DFT results

crystal	space group	case	measured	functional	result
tetragonal GaAl2As3	I-4m2, no. 119	(001) biaxial strain, ε = +2%	-	GGA-PBE	lattice constant a 4.143 Å; lattice constant c 16.85 Å; density 4.000 g/cm³; mean distance to the nearest neighbour 2.500 Å; shortest distance from Al to its first shell of neighbours 2.497 Å; longest distance from Al to its first shell of neighbours 2.501 Å
B1 KF	-	+1.5% uniaxial strain parallel to [111]	unstrained KF (carobbiite, Fm-3m): density = 2.48 g/cm³; unstrained KF (sodium chloride structure, Fm-3m): a = 5.33 Å (298 K)	GGA-PBEsol	lattice constant a 5.319 Å; density 2.565 g/cm³; mean distance to the nearest neighbour 2.660 Å; shortest distance from F to its first shell of neighbours 2.660 Å; longest distance from F to its first shell of neighbours 2.660 Å; mean transverse strain -0.480 %